First-principles data

Task: estimate the PBE0-D3(BJ) result for gaseous ReF4.
Answer: dipole moment μ 0.01 D, orbital energy of the HOMO -8.57 eV, theoretical ΔE_HOMO-LUMO 3.92 eV, ZPVE 22.6 kJ/mol, standard molar entropy at 298 K 336 J/(mol K) and harmonic frequency of the mode with the highest IR intensity 694 cm^-1

Task: estimate the ωB97M-V without VV10//ωB97X-D3(BJ) result for gaseous BMe(NH2) (name: amido(methyl)boron).
Answer: molecular dipole moment 1.80 D

Q: What does ωB97X-D3(BJ) give for gaseous Ni(HCOO)Cl?
A: The molecular dipole moment is 2.86 D.

Task: estimate the ωB97X-D3(BJ) result for gaseous OsH(O)3(OH) (remark: a species has a lower, rearranged form).
Answer: molecular dipole moment 0.72 D

Task: estimate the rev-vdW-DF2 result for gaseous Al(C4H10O)Cl3 (C4H10O has SMILES CCOCC) (from the crystal with space group P21/c, 4 formula units per primitive cell).
Answer: molecular dipole moment 7.20 D, lowest harmonic frequency ω_min 32 cm^-1, d_avg(Al–Cl) 2.123 Å and d_avg(Al–O) 1.897 Å

Q: What does PBE0-D3(BJ) give for gaseous As(SiMe3)3?
A: The dipole moment μ is 1.22 D, the orbital energy of the HOMO is -6.18 eV, the theoretical ΔE_HOMO-LUMO is 5.85 eV, the ZPVE is 883.3 kJ/mol, the standard molar entropy at 298 K is 673 J/(mol K) and the harmonic frequency of the mode with the highest IR intensity is 858 cm^-1.

Q: What does ωB97M-V without VV10//ωB97X-D3(BJ) give for gaseous FeCl2(CO)4 (name: tetracarbonyldichloroiron)?
A: The molecular dipole moment is 0.00 D.

Q: What does PBE0-D3(BJ) give for gaseous Ru(acac)3 (acac: acetylacetonate)?
A: The permanent dipole moment is 0.67 D, the E(HOMO) is -5.44 eV, the theoretical E_LUMO − E_HOMO is 3.17 eV, the zero-point vibrational energy is 894.8 kJ/mol and the standard molar entropy at 298 K is 703 J/(mol K).

Task: estimate the scalar-relativistic r²SCAN result for a pair of neutral Y and Zr atoms in vacuum (lowest state found, positive when the dipole vector (− to +) points toward Zr).
Answer: net electric dipole at a pair distance of 1.3 Å -0.04 D, net electric dipole at a pair distance of 1.4 Å -0.13 D, net electric dipole at a pair distance of 1.5 Å -0.28 D, net electric dipole at a pair distance of 1.6 Å -0.45 D, net electric dipole at a pair distance of 1.8 Å -0.86 D and net electric dipole at a pair distance of 2 Å -1.07 D

Task: estimate the scalar-relativistic r²SCAN result for a pair of neutral Na and Se atoms in vacuum (lowest state found, positive when the dipole vector (− to +) points toward Se).
Answer: net electric dipole at a pair distance of 1.1 Å -1.85 D, net electric dipole at a pair distance of 1.2 Å -2.35 D, net electric dipole at a pair distance of 1.3 Å -3.12 D, net electric dipole at a pair distance of 1.4 Å -4.07 D, net electric dipole at a pair distance of 1.5 Å -4.95 D and net electric dipole at a pair distance of 1.6 Å -5.54 D

Task: estimate the ωB97M-V without VV10//ωB97X-D3(BJ) result for gaseous Ga(AsH3) (name: (arsine)gallium).
Answer: molecular dipole moment 1.52 D

Q: What does PBE0-D3(BJ) give for gaseous [GaH2Br]2?
A: The dipole moment μ is 0.24 D, the orbital energy of the HOMO is -8.19 eV, the theoretical ΔE_HOMO-LUMO is 7.13 eV, the ZPVE is 81.2 kJ/mol, the standard molar entropy at 298 K is 391 J/(mol K) and the harmonic frequency of the mode with the highest IR intensity is 696 cm^-1.